[DFT (r2SCAN)] amorphous In-Ga oxide (In:Ga = 1:1), O atom (bonded to 4 In; 2.51 Å from the defect) at an O vacancy holding one H (charge -1; as H on metal; the missing O was bonded to 4 In; nearest metals In at 2.1 Å, In at 2.3 Å, In at 2.3 Å, In at 2.6 Å and Ga at 3.1 Å) (remark: such values missed their lab check; a learned potential made the glass; it may ionize in a larger cell; metals trap two of the electrons, and in HSE06 such forms are almost never as stable as charge +1): ¹⁷O quadrupole coupling constant (C_Q) = -3.09 MHz, electric field gradient asymmetry parameter = 0.54
[PBEsol (partly with r²SCAN force constants) + T-matrix and Boltzmann transport] gallium arsenide, Li at an interstitial site (Li_{i}), q = +1, without phonon-carrier scattering (remark: the same calculation in r2SCAN missed its lab check on dopants that give free carriers; the defect's scattering is probably a little low): critical defect density nc for a 10% loss of lattice thermal conductivity (LTC) at 300 K = 6.1e+19 per cm³
[RPBE on rescaled rev-vdW-DF2 geometries] Nb in place of one W atom in the top plane of the W(110) surface (remark: the same calculation in rev-vdW-DF2 missed its lab check on pure metals): substitutional energy of Nb at the W site (μ_Nb and μ_W from the pure solids) = -0.67 eV, energy of segregation from the corresponding site 4.4 Å deep to this site (negative if favorable) = -0.29 eV
[binary-encounter-Bethe (BEB) theory on Hartree-Fock orbitals with an ωB97M-V threshold] gaseous ZrEt, name: ethylzirconium (remark: not checked against measurements; Hartree-Fock's electronic state may differ from DFT's; a ground state's spin is unsure): ionization rate constant Kiz for Maxwellian electrons at Te = 2 eV = 2.6e-15 m³/s, ionization rate constant Kiz for Maxwellian electrons at Te = 3 eV = 1.1e-14 m³/s, ionization rate constant Kiz for Maxwellian electrons at Te = 5 eV = 3.8e-14 m³/s, ionization rate constant Kiz for Maxwellian electrons at Te = 10 eV = 1.3e-13 m³/s
[ωB97M-V//ωB97X-D3(BJ)] gas-phase reaction CH3CH2OH + cyclo[OSiH2OSiH2OSiH2OSiH2] → CH3CH2OSiH2OSiH2OSiH2OSiH2OH, second reactant: a molecular model of a siloxane ring of four Si; surface modeled: silica: transmission coefficient κ (Eckart tunneling, highest TS, 100 °C) = 1.5, transmission coefficient κ (Eckart tunneling, highest TS, 200 °C) = 1.3, transmission coefficient κ (Eckart tunneling, highest TS, 300 °C) = 1.2, transmission coefficient κ (Eckart tunneling, highest TS, 400 °C) = 1.1
[r²SCAN-D4//ωB97X-D3(BJ)] gas-phase dissociative electron attachment e⁻ + BH(NEtMe) → BH + NEtMe⁻ (remark: not checked against measurements): 0 K thermochemical threshold energy = 4.41 eV
[a collision-limit estimate on PBE0-D3(BJ)] gas-phase reaction CoI → Co + I (remark: not checked against measurements; spin-orbit coupling is treated only roughly): log10 of the upper limit to the high-pressure-limit rate constant (s⁻¹) at 200 °C = -12.5, log10 of the upper limit to the high-pressure-limit rate constant (s⁻¹) at 300 °C = -7.7, log10 of the upper limit to the high-pressure-limit rate constant (s⁻¹) at 400 °C = -4.4
[r²SCAN ΔSCF on HSE06 geometries] amorphous Al2O3 on amorphous InGaZnO4, mean line of the regular Ga atoms inside the amorphous InGaZnO4 in a stack (remark: one small model of the interface): Ga 2p binding energy relative to gas-phase GaCl3 (solid referenced to the valence band maximum of amorphous InGaZnO4, gas to the vacuum level) = -10.37 eV